Hf3Ga5 in Pmmm
functional: vdW-DF3-opt1
E_f: -0.47 eV atom⁻¹